Simulation summary

According to r2SCAN+rVV10, C2H6 on the wurtzite ZnO(10-10) facet, hydroxylated with 3.0 terminal and 3.0 bridging OH per nm² and carrying 3.0 H2O per nm² (molecular adsorption, coverage 0.75 nm⁻²) has a minimum nonbonded H(ads)···Zn(surf) distance of 2.91 Å, a maximum change in C–H bond length upon adsorption of 0.002 Å and a maximum change in C–C bond length upon adsorption of 0.000 Å.